Computed values

KCd2F5 [Immm]; PBEsol+D3; calculated bandgap energy: 3.31 eV
MgCd2Cl6 [C2/m], on the lattice of MgZn2Cl6; r2SCAN+rVV10; electron band mass: 0.41 m_e
ScVSb [I4/mmm]; PET-MAD-S 1.6 (machine-learned potential); E_f: -0.60 eV per atom
In5GaAs3Sb3 [Pmm2]; PBEsol+D3 (remark: doubtful: it includes the strain energy of another functional's geometry); E_f: -0.12 eV per atom